At the ωB97M-V//ωB97X-D3(BJ) level, the pre-reactive complex for gas-phase ligand exchange between InF₃ and GeH₄ to form InHF₂ and GeH₃F (2S+1 = 1) (remark: not checked against measurements) shows a ΔH(298 K) relative to separated reactants of -32.2 kJ/mol.
At the ωB97M-V//ωB97X-D3(BJ) level, an intermediate of the gas-phase ligand exchange Ir(acac)(cod) + AlCl3 → Ir(cod)Cl + Al(acac)Cl2 (singlet, with both the old and the new bonds; acac: acetylacetonate, cod: 1,5-cyclooctadiene) (remark: not checked against measurements) shows a ΔH(298 K) relative to separated reactants of -145.3 kJ/mol.
At the PBE0-D3(BJ)//ωB97X-D3(BJ) level, the reactant-side complex in the gas-phase protolytic ligand exchange Ga(CH₃)₃ + CH₃CH(CH₃)OH → Ga(CH₃CH(CH₃)O)(CH₃)₂ + CH₄ (2S+1 = 1) (remark: not checked against measurements) shows a ΔH(298 K) relative to separated reactants of -52.2 kJ/mol.
At the r2SCAN-D4//ωB97X-D3(BJ) level, the reactant complex of the gas-phase protolysis MoO2(acac)2 + (CH3)3CNH2 → MoO2((CH3)3CNH)(acac) + Hacac (singlet; Hacac: acetylacetone (enol), acac: acetylacetonate) (remark: not checked against measurements) shows a ΔH(298 K) relative to separated reactants of -25.4 kJ/mol.
According to PBE0-D3(BJ)//ωB97X-D3(BJ), the product complex of the gas-phase protolysis Ir(CH2CHCHCH2)Cp + HI → Ir(CH2CHCHCH2)I + CpH (2S+1 = 1) (remark: not checked against measurements) has a ΔH(298 K) relative to separated reactants of -70.0 kJ/mol.
According to PBE0-D3(BJ)//ωB97X-D3(BJ), the reactant-side complex in the gas-phase protolytic ligand exchange YCl₃ + CH₃CH(CH₃)OH → Y(CH₃CH(CH₃)O)Cl₂ + HCl (2S+1 = 1) (remark: not checked against measurements) has a ΔH(298 K) relative to separated reactants of -143.5 kJ/mol.
At the PBE0-D3(BJ)//ωB97X-D3(BJ) level, the reactant complex of the gas-phase insertion ReCl5 + SiH2 → Re(SiH2Cl)Cl4 (triplet) (remark: not checked against measurements; strong spin-orbit coupling is left out) shows a ΔH(298 K) relative to separated reactants of -133.3 kJ/mol.
At the ωB97M-V//ωB97X-D3(BJ) level, the product complex (PC) for the ligand exchange RuF₅(g) + Al(CH₃)₂Cl(g) → RuClF₄(g) + Al(CH₃)₂F(g) (on the quartet potential energy surface) (remark: not checked against measurements) shows a ΔH(298 K) relative to separated reactants of -245.3 kJ/mol.
According to PBE0-D3(BJ)//ωB97X-D3(BJ), the product complex for the gas-phase abstraction reaction VCl₄ + SiCl₃ → VCl₃ + SiCl₄ (on the triplet surface) (remark: not checked against measurements) has a ΔH(298 K) relative to separated reactants of -212.7 kJ/mol.
At the r2SCAN-D4//ωB97X-D3(BJ) level, the reactant complex of the gas-phase oxidative addition Rh(MeCp) + CH3CH2I → Rh(C2H5)(MeCp)I (triplet) (remark: not checked against measurements) shows a ΔH(298 K) relative to separated reactants of -117.5 kJ/mol.
According to PBE0-D3(BJ)//ωB97X-D3(BJ), the reactant complex of the gas-phase protolysis NbH3Cp2 + HCl → NbH3CpCl + CpH (2S+1 = 1) (remark: not checked against measurements) has a ΔH(298 K) relative to separated reactants of -33.4 kJ/mol.
At the r2SCAN-D4//ωB97X-D3(BJ) level, the reactant complex of the gas-phase abstraction Cu(P(CH3)3)(acac) + Cl → Cu(P(CH2)(CH3)2)(acac) + HCl (doublet; acac: acetylacetonate) (remark: not checked against measurements) shows a ΔH(298 K) relative to separated reactants of -251.7 kJ/mol.
At the ωB97M-V//ωB97X-D3(BJ) level, the prereactive complex in the gas-phase abstraction reaction of ScBr₃ with CH₃ forming ScBr₂ and CH₃Br (multiplicity = 2) (remark: not checked against measurements) shows a ΔH(298 K) relative to separated reactants of -53.8 kJ/mol.
According to PW6B95-D3(BJ)//ωB97X-D3(BJ), the reactant complex of the gas-phase protolysis Al(C2H5)3 + CH3C(O)OH → Al(CH3C(O)O)(C2H5)2 + C2H6 (singlet) (remark: not checked against measurements) has a ΔH(298 K) relative to separated reactants of -90.3 kJ/mol.
According to PW6B95-D3(BJ)//ωB97X-D3(BJ), an intermediate of the gas-phase ligand exchange Hf(CH3O)4 + SiH3N(CH3)2 → Hf(N(CH3)2)(CH3O)3 + SiH3OCH3 (singlet state, after bond formation but before bond cleavage) (remark: not checked against measurements) has a ΔH(298 K) relative to separated reactants of -49.4 kJ/mol.
At the PBE0-D3(BJ)//ωB97X-D3(BJ) level, the reactant complex of the gas-phase ligand exchange Sc(MeCp)3 + AlCl3 → Sc(MeCp)2Cl + Al(MeCp)Cl2 (2S+1 = 1) (remark: not checked against measurements) shows a ΔH(298 K) relative to separated reactants of -129.5 kJ/mol.
According to PBE0-D3(BJ)//ωB97X-D3(BJ), the reactant-side complex in the gas-phase protolytic ligand exchange NbI₅ + (CH₃)₂NNH₂ → Nb(CH₃N(CH₃)NH)I4 + HI (2S+1 = 1) (remark: not checked against measurements) has a ΔH(298 K) relative to separated reactants of -87.5 kJ/mol.
According to PW6B95-D3(BJ)//ωB97X-D3(BJ), the reactant complex of the gas-phase protolysis SiCl(CH3)2(N(CH3)2) + HCl → SiCl2(CH3)(N(CH3)2) + CH4 (2S+1 = 1) (remark: not checked against measurements) has a ΔH(298 K) relative to separated reactants of -32.8 kJ/mol.
At the ωB97M-V//ωB97X-D3(BJ) (ωB97X-V for some structures) level, the product complex (PC) for the ligand exchange WH₃(O)F(g) + SiH₄(g) → WH₄(O)(g) + SiH₃F(g) (2S+1 = 1) (remark: not checked against measurements) shows a ΔH(298 K) relative to separated reactants of -26.7 kJ/mol.
According to PBE0-D3(BJ)//ωB97X-D3(BJ), the product complex of the gas-phase protolysis Cu(iPr-amd) + CH3CH(CH3)OH → Cu(CH3CH(CH3)O) + HiPr-amd (singlet; HiPr-amd: N,N'-diisopropylacetamidine, iPr-amd: N,N'-diisopropylacetamidinate) (remark: not checked against measurements) has a ΔH(298 K) relative to separated reactants of -150.4 kJ/mol.
At the ωB97M-V//ωB97X-D3(BJ) level, the product complex (PC) for the ligand exchange Ta(CH₃)₃Br₂(g) + Al(CH₃)₃(g) → Ta(CH₃)₄Br(g) + Al(CH₃)₂Br(g) (2S+1 = 1) (remark: not checked against measurements) shows a ΔH(298 K) relative to separated reactants of -68.8 kJ/mol.
At the PW6B95-D3(BJ)//ωB97X-D3(BJ) level, the reactant complex of the gas-phase protolysis MgCp2 + N2H4 → Mg(NH2NH)Cp + CpH (2S+1 = 1) (remark: not checked against measurements) shows a ΔH(298 K) relative to separated reactants of -40.8 kJ/mol.
According to PBE0-D3(BJ)//ωB97X-D3(BJ), the product complex (PC) for the ligand exchange SnH₃Cl(g) + AlH₃(g) → SnH₄(g) + AlH₂Cl(g) (2S+1 = 1) (remark: not checked against measurements) has a ΔH(298 K) relative to separated reactants of -109.3 kJ/mol.
According to PBE0-D3(BJ)//ωB97X-D3(BJ), the reactant complex of the gas-phase ligand exchange Rh(Me-amd)(CO)2 + AlCl3 → RhCl(CO)2 + Al(Me-amd)Cl2 (singlet; Me-amd: N,N'-dimethylacetamidinate) (remark: not checked against measurements) has a ΔH(298 K) relative to separated reactants of -170.6 kJ/mol.
According to r2SCAN-D4//ωB97X-D3(BJ), the product complex of the gas-phase ligand exchange Ga(CH3)3 + BBr3 → Ga(CH3)2Br + BBr2CH3 (singlet) (remark: not checked against measurements) has a ΔH(298 K) relative to separated reactants of -149.4 kJ/mol.
According to r2SCAN-D4//ωB97X-D3(BJ), the pre-abstraction complex for IrH(PF₃)₄ + H → Ir(PF₃)₄ + H₂ (gas phase) (multiplicity = 2) (remark: not checked against measurements; strong spin-orbit coupling is left out) has a ΔH(298 K) relative to separated reactants of -0.4 kJ/mol.
At the PW6B95-D3(BJ)//ωB97X-D3(BJ) level, the product complex (PC) for the ligand exchange RuOF₄(g) + Al(C₂H₅)₃(g) → RuO(C₂H₅)F₃(g) + Al(C₂H₅)₂F(g) (2S+1 = 1) (remark: not checked against measurements) shows a ΔH(298 K) relative to separated reactants of -364.5 kJ/mol.
According to PW6B95-D3(BJ)//ωB97X-D3(BJ), the reactant complex of the gas-phase ligand exchange Ti(N(CH3)2)2Cl2 + AlH3 → TiH(N(CH3)2)2Cl + AlH2Cl (singlet) (remark: not checked against measurements) has a ΔH(298 K) relative to separated reactants of -135.7 kJ/mol.
According to PBE0-D3(BJ)//ωB97X-D3(BJ), the pre-reaction complex of the gas-phase protolysis WO(OH)₂F₂ + H₂O → WO(OH)₃F + HF (2S+1 = 1) (remark: not checked against measurements) has a ΔH(298 K) relative to separated reactants of -56.8 kJ/mol.
According to ωB97M-V//ωB97X-D3(BJ), the pre-reaction complex of the gas-phase protolysis Al(C₂H₅)₂F + HF → Al(C₂H₅)F₂ + C₂H₆ (2S+1 = 1) (remark: not checked against measurements) has a ΔH(298 K) relative to separated reactants of -49.4 kJ/mol.
At the PW6B95-D3(BJ)//ωB97X-D3(BJ) level, an intermediate of the gas-phase ligand exchange YCp3 + AlCl3 → YCp2Cl + AlCpCl2 (singlet state, after bond formation but before bond cleavage) (remark: not checked against measurements) shows a ΔH(298 K) relative to separated reactants of -123.4 kJ/mol.
At the PBE0-D3(BJ)//ωB97X-D3(BJ) level, the reactant complex of the gas-phase protolysis SnCl2 + CH3SH → Sn(CH3S)Cl + HCl (singlet) (remark: not checked against measurements) shows a ΔH(298 K) relative to separated reactants of -69.7 kJ/mol.